Simulation summary

| formula | space group | theory | result |
|---|---|---|---|
| Sr2AuBi | Fm-3m | r²SCAN+rVV10 | elastic stiffness C11 85.9 GPa; elastic stiffness C12 18.2 GPa; elastic stiffness C44 18.4 GPa |
| C10H13N3O | P-1, no. 2 | r²SCAN+rVV10 | CB effective mass me* at 7° from the a* direction 1.3 m0; electron effective mass me* (6° off the b-axis) 4.4 m0 |
| GdHoCu2O4 | P-3m1, no. 164 | DFT-r2SCAN | net magnetisation (Ho-4f moments not included) 0.00 μB per formula unit |
| thortveitite-type Co2As2O7 | - | r²SCAN+U | magnetic moment 0.00 μ_B/atom |
| Li2CrHfS4 | P2/m | DFT-r2SCAN | average atomic basin volume of lithium from Bader analysis 3.7 Å³; average atomic basin volume of chromium from Bader analysis 11.1 Å³; average atomic basin volume of hafnium from Bader analysis 12.1 Å³; average atomic basin volume of sulfur from Bader analysis 27.1 Å³ |
| Sb4As3 | R-3m | r²SCAN+rVV10 | bare Drude plasma energy 2.11 eV; lowest plasmon frequency 16.85 eV; αs (opaque sample) 36 %; daylight transmission at 10 nm thickness 10 %; energy width ΔE of the hyperbolic window 0.00 eV; mean ε2 over 800–2500 nm (interband only, no Drude term) 49 |
| Ba3ZnRuIrO9 | P-3m1, no. 164 | DFT-r2SCAN | Curie–Weiss temperature -189 K |
| Rh3Ir2Pd | P4/mmm, no. 123 | DFT-r2SCAN | Rh 4d PDOS at EF (states/eV/Rh atom) 1.24; Ir 5d PDOS at EF (states/eV/Ir atom) 1.12; Pd 4d PDOS at EF (states/eV/Pd atom) 1.07 |
| MoNi2Pt | Pnma, no. 62 | DFT-r2SCAN | imaginary part of the interband dielectric function at 3 eV 30; imaginary part of the interband dielectric function at 5 eV 8.1 |
| Ca2Sc2CBi2 | I4/mmm, no. 139 | DFT-r2SCAN | maximum ρλ over the transport axes 875 ×10⁻¹⁶ Ω m² |
| Sc3PtSi3 | Pnma, no. 62 | DFT-r2SCAN | formation energy -1.06 eV per atom |
| In2NpBr6 | P2_1/c, no. 14 | r²SCAN+U | dNN(Np–Br) 2.76 Å; dNN(In–Br) 3.29 Å |
| Cs6O(AsO4)Br | F-43m, no. 216 | r²SCAN+rVV10 | cell volume per atom 29.9 Å³/atom |
| MnZrSe4 | C2/m | r²SCAN+rVV10 | cell volume per atom 23.4 Å³/atom |
| Pb3P2S8 | P2_13, no. 198 | r²SCAN+rVV10 shifted to the HSE06 gap | refractive index n (λ → ∞) 2.59; optical dielectric constant 6.68; refractive index n (λ = 589 nm) 2.77; Abbe number Vd 11; optical absorption edge at 1 μm⁻¹ (direct transitions only) 3.13 eV; calculated absorption onset energy minus bandgap 0.12 eV |
| Cu6Au5Sb | Immm, no. 71 | DFT-r2SCAN | imaginary part of the interband dielectric function at 0.5 eV 133; imaginary part of the interband dielectric function at 0.75 eV 74; imaginary part of the interband dielectric function at 1 eV 43; imaginary part of the interband dielectric function at 1.25 eV 26; imaginary part of the interband dielectric function at 1.5 eV 17; imaginary part of the interband dielectric function at 2 eV 11 |
| Pb2EuI6 | R-3m, no. 166 | r²SCAN+rVV10 | width of the fully spin-polarized energy window below the VBM 2.27 eV; width of the fully spin-polarized energy window above the CBM 0.00 eV |
| Ba3YBi2O9 | P-3m1, no. 164 | DFT-r2SCAN | Ba 5d PDOS at EF (states/eV/Ba atom) 0.001; Y 4d PDOS at EF (states/eV/Y atom) 0.091; Bi 6s PDOS at EF (states/eV/Bi atom) 0.26; Bi 6p PDOS at EF (states/eV/Bi atom) 0.043; O 2p PDOS at EF (states/eV/O atom) 0.12 |
| BaRuZn2Ge | P4/mmm, no. 123 | DFT-r2SCAN | bare Drude plasma energy 3.22 eV; minimum unscreened plasma energy over polarizations 3.12 eV; lowest plasmon frequency 0.81 eV; interband threshold energy Eib 0.79 eV; optical transparency window width ΔE above the plasmon 0.00 eV; αs (opaque sample) 62 % |
| MgAg6Ga2 | C2/m, no. 12 | DFT-r2SCAN | Ag 4d PDOS at EF (states/eV/Ag atom) 0.049; Ga 4s PDOS at EF (states/eV/Ga atom) 0.093; Ga 4p PDOS at EF (states/eV/Ga atom) 0.55 |
| Tl2PaF7 | C2/c, no. 15 | DFT-r2SCAN | protactinium 5f occupation number per atom 1.3; protactinium 5f band centre (filled states only, valence band top at zero) -2.91 eV; fluorine 2p occupation number per atom 5.4; fluorine 2p band centre (filled states only, valence band top at zero) -2.67 eV |
| Ba4Cu | Cmce | r²SCAN+rVV10 | Cu local moment 0.07 Bohr magnetons |
| KH3P2O6 | P21/c | DFT-r2SCAN | oxygen 2p occupation number per atom 5.0; oxygen 2p band centre (filled states only, valence band top at zero) -3.09 eV |
| CaCr2P2 | I4/mmm, no. 139 | DFT-r2SCAN | magnetic moment 0.00 μ_B/atom |
| Y4BiPSe2 | P2/m, no. 10 | r²SCAN+rVV10 | average Y Bader charge 1.74 e; average Bi Bader charge -1.72 e; average P Bader charge -2.08 e; average Se Bader charge -1.58 e |
| Y2ScPt4Ga3 | P-4m2, no. 115 | DFT-r2SCAN | yttrium electric field gradient (Vzz) 3.73 ×10²¹ V/m²; EFG asymmetry parameter η at the Y site 0.07; scandium electric field gradient (Vzz) 0.73 ×10²¹ V/m²; EFG asymmetry parameter η at the Sc site 0.00; Sc NQCC (absolute value) 3.89 MHz; frequency of the uppermost Sc NQR line 0.833 MHz |
| La2Ni9In | Cmmm, no. 65 | DFT-r2SCAN | elastic stiffness C44 40.1 GPa; elastic stiffness C55 78.4 GPa; elastic stiffness C66 48.3 GPa |
| Rh2Cu2Zn3 | R-3m, no. 166 | DFT-r2SCAN | shear modulus 46.6 GPa; Young's modulus of elasticity 128 GPa; Poisson ratio (ν) 0.37; ρ_calc 9.74 g/cc; bulk modulus B 166 GPa; Ranganathan–Ostoja-Starzewski anisotropy index 5.2 |
| C24H10N2Na2O18Zn4 | C2/m, no. 12 | r²SCAN+rVV10 | Zn NQCC (absolute value) 10.2 MHz; frequency of the uppermost Zn NQR line 3.06 MHz; nitrogen electric field gradient (Vzz) -9.49 ×10²¹ V/m²; EFG asymmetry parameter η at the N site 0.43; N NQCC (absolute value) 4.69 MHz; frequency of the uppermost N NQR line 4.03 MHz |
| La2RuAl3 | P6_3/mmc, no. 194 | DFT-r2SCAN | maximum ρλ over the transport axes 40.4 ×10⁻¹⁶ Ω m² |
| MgNb5Ru6 | Immm, no. 71 | DFT-r2SCAN | absorption cross section per unit volume of a small sphere in water from 400 to 700 nm 7.6 μm²/μm³; absorption cross section per unit volume of a small sphere in water from 700 to 1350 nm 3.6 μm²/μm³ |
| Ti3WB4 | Pm | DFT-r2SCAN | N(EF) with SOC 0.38 per eV per atom; cohesive energy including spin-orbit coupling 6.66 eV per atom |